formula  space group  system  functional  volume [A^3/atom]
BeZnTe2  P-4m2  -  DFT-r2SCAN  25.5
SrPtSn2Si  I4mm  -  DFT-r2SCAN  23.4
CsCd4P2As  P4/mmm  -  r²SCANh  27.0
ZnLiSbO$_4$  I$\bar{4}$  -  DFT-PBEsol  13.9
InSi$_5$  P4/mmm  -  LAK  16.9
SnSi$_9$  R3m  -  DFT-PBEsol  21.3
WF$_5$  C2/c  -1.2% biaxial strain in the (001) plane  rVV10  13.6
In$_2$Ni$_3$Ge  P6/mmm  -0.8% biaxial strain in the (11-20) plane  DFT-r2SCAN  15.9
Pb$_2$AlLaMg  P3m1  -  DFT-PBEsol  28.5
B2NP  P-4m2  -2% uniaxial strain along [001]  PET-OMat-S (machine-learned potential)  8.7
CsNa2BiBr6  R3  +1.2% biaxial strain in the (0001) plane  DFT-r2SCAN  35.9
Al$_2$PSb  R3m  -  DFT-r2SCAN  24.8
SrTlFCl$_2$  P2$_1$/m  -  rev-vdW-DF2  28.5
Hg$_2$MgTe$_3$  Imm2  at 2 GPa  DFT-PBEsol  32.6
Pb$_3$CdS$_4$  Pm$\bar{3}$m  -  MACE-MPA-0 (machine-learned potential)  25.8
Zn$_2$Ag$_4$Si$_2$Se$_3$S$_5$  P1  -  DFT-PBEsol  21.3